Within MACE-MPA-0 (machine-learned potential), Ni<sub>3</sub>Pd [#225] (remark: doubtful: the cell is unstable against strain in DFT) is found to have an elastic modulus C<sub>11</sub> of 148.5 GPa, an elastic modulus C<sub>12</sub> of 191.2 GPa and an elastic modulus C<sub>44</sub> of 113.2 GPa.
Within PBE, NiFe [Pm-3m] (remark: doubtful: the cell is unstable against strain in DFT) is found to have an elastic modulus C<sub>11</sub> of 119.3 GPa, an elastic modulus C<sub>12</sub> of 202.5 GPa and an elastic modulus C<sub>44</sub> of 81.31 GPa.
In<sub>2</sub>S<sub>2</sub>Te [#139] was studied in PET-MAD-S 1.6 (machine-learned potential), where its elastic modulus C<sub>11</sub> equals 27.17 GPa, its elastic modulus C<sub>12</sub> equals 97.76 GPa, its elastic modulus C<sub>13</sub> equals 54.63 GPa, its elastic modulus C<sub>33</sub> equals 72.04 GPa and its elastic modulus C<sub>44</sub> equals -11.92 GPa.
NbCu [#166] was studied in SevenNet-l3i5 (machine-learned potential), where its elastic modulus C<sub>11</sub> equals 133.2 GPa, its elastic modulus C<sub>12</sub> equals 124.7 GPa, its elastic modulus C<sub>13</sub> equals 56.54 GPa, its elastic modulus C<sub>33</sub> equals 295.7 GPa and its elastic modulus C<sub>44</sub> equals 47.10 GPa.
Within SevenNet-l3i5 (machine-learned potential), HfSi<sub>5</sub>C<sub>5</sub>Sn [#156] is found to have an elastic modulus C<sub>11</sub> of 264.0 GPa, an elastic modulus C<sub>12</sub> of 103.9 GPa, an elastic modulus C<sub>13</sub> of 79.11 GPa, an elastic modulus C<sub>33</sub> of 320.7 GPa and an elastic modulus C<sub>44</sub> of -395.4 GPa.
Within PBEsol, CsCl-type NbRu (remark: doubtful: the cell is unstable against strain in DFT) is found to have an elastic modulus C<sub>11</sub> of 153.0 GPa, an elastic modulus C<sub>12</sub> of 304.5 GPa and an elastic modulus C<sub>44</sub> of 75.79 GPa.
Within PBEsol, Ga<sub>2</sub>AsBi [#115] (remark: doubtful: the cell is unstable against strain in DFT) is found to have an elastic modulus C<sub>11</sub> of 42.57 GPa, an elastic modulus C<sub>12</sub> of 76.03 GPa, an elastic modulus C<sub>13</sub> of 37.76 GPa, an elastic modulus C<sub>33</sub> of 74.21 GPa, an elastic modulus C<sub>44</sub> of 19.99 GPa and a shear modulus (VRH average) of 23.72 GPa.
LiTlSnP<sub>2</sub> [#115] was studied in MACE-MPA-0 (machine-learned potential), where its elastic modulus C<sub>11</sub> equals 20.32 GPa, its elastic modulus C<sub>12</sub> equals 24.45 GPa, its elastic modulus C<sub>13</sub> equals 23.79 GPa, its elastic modulus C<sub>33</sub> equals 55.85 GPa and its elastic modulus C<sub>44</sub> equals -4.16 GPa.
LaScO3 [P3m1] was studied in PBEsol (remark: doubtful: the cell is unstable against strain in DFT), where its elastic modulus C<sub>11</sub> equals 201.9 GPa, its elastic modulus C<sub>12</sub> equals 157.4 GPa, its elastic modulus C<sub>13</sub> equals 83.59 GPa, its elastic modulus C<sub>33</sub> equals 142.2 GPa and its elastic modulus C<sub>44</sub> equals 66.85 GPa.
Within MACE-MPA-0+D3(BJ) (machine-learned potential), RbInH<sub>4</sub> [#119] is found to have an elastic modulus C<sub>11</sub> of 15.82 GPa, an elastic modulus C<sub>12</sub> of 16.49 GPa, an elastic modulus C<sub>13</sub> of 7.79 GPa, an elastic modulus C<sub>33</sub> of 31.63 GPa and an elastic modulus C<sub>44</sub> of -1.00 GPa.
GaSn2 [Fm-3m] was studied in r2SCAN, where its elastic modulus C<sub>11</sub> equals 54.00 GPa, its elastic modulus C<sub>12</sub> equals 45.84 GPa and its elastic modulus C<sub>44</sub> equals -9.09 GPa.
Cu3Bi [Fm-3m] was studied in PBEsol (remark: doubtful: the cell is unstable against strain in DFT), where its elastic modulus C<sub>11</sub> equals 86.77 GPa, its elastic modulus C<sub>12</sub> equals 113.4 GPa and its elastic modulus C<sub>44</sub> equals -22.31 GPa.